- TaNbCTe (100) surface (Imm2), d_slab = 8.0 Å: vdW-DF-cx density of states N(E) averaged over approximately EF ± 0.2 eV 0.526 states/eV per atom
- CaFeCoAs₂ (I4̄m2): DFT (PBE) density of states N(E) averaged over approximately EF ± 0.2 eV 0.532 states/eV per atom
- FeNiZnSn (110) surface (P4mm), d_slab = 8.6 Å: DFT (PBE) density of states N(E) averaged over approximately EF ± 0.2 eV 0.559 states/eV per atom, electron spin polarization in an energy window around EF -23.50 %, maximum spin magnetic moment on a single atom 2.677 Bohr magnetons
- PdCu₅ (100) surface (C2/m), d_slab = 12.7 Å: DFT (PBE) density of states N(E) averaged over approximately EF ± 0.2 eV 0.365 states/eV per atom
- D019 Ti₃In (0001) surface, d_slab = 9.5 Å: DFT (PBE) density of states N(E) averaged over approximately EF ± 0.2 eV 1.678 states/eV per atom
- VWSi₄ (010) surface (Cmmm), d_slab = 7.8 Å: DFT (PBE) density of states N(E) averaged over approximately EF ± 0.2 eV 0.632 states/eV per atom
- MnCoB4 (Pmm2): DFT (PBE) density of states N(E) averaged over approximately EF ± 0.2 eV 0.270 states/eV per atom
- Fe2PtNi3 (P4/mmm): WC density of states N(E) averaged over approximately EF ± 0.2 eV 1.022 states/eV per atom, electron spin polarization in an energy window around EF -56.29 %, maximum spin magnetic moment on a single atom 2.734 Bohr magnetons
- BeAlB (F-43m), (110) surface, 3.5 Å film: DFT (PBEsol) (remark: doubtful) density of states N(E) averaged over approximately EF ± 0.2 eV 0.195 states/eV per atom
- AgAl₅ (C2/m): DFT (PBEsol) density of states N(E) averaged over approximately EF ± 0.2 eV 0.360 states/eV per atom
- TiCo₂Al (P4/mmm): vdW-DF-cx density of states N(E) averaged over approximately EF ± 0.2 eV 0.686 states/eV per atom, mean Fermi speed 2.850 10⁵ m/s
- Li₂AgCd, (100) slab, approx. thickness: 11 Å, orientation: {110} (parent cubic basis): DFT (PBEsol) (remark: doubtful) density of states N(E) averaged over approximately EF ± 0.2 eV 0.397 states/eV per atom
- Lu₄IrCuZn₂ (101̄0) surface (R3̄m), d_slab = 5.5 Å: DFT (r2SCAN) (remark: doubtful) density of states N(E) averaged over approximately EF ± 0.2 eV 0.759 states/eV per atom
- CaMnCoP₂ (100) surface (I4̄m2), d_slab = 5.7 Å: PW91 (remark: doubtful) density of states N(E) averaged over approximately EF ± 0.2 eV 0.850 states/eV per atom
- TaVO₄ (Cmmm): DFT (PBE) density of states N(E) averaged over approximately EF ± 0.2 eV 0.517 states/eV per atom, electron spin polarization in an energy window around EF 94.60 %, maximum spin magnetic moment on a single atom 1.755 Bohr magnetons
- Ru₂ZnSi (110) surface (P4/mmm), d_slab = 4.1 Å: DFT (PBEsol) density of states N(E) averaged over approximately EF ± 0.2 eV 1.367 states/eV per atom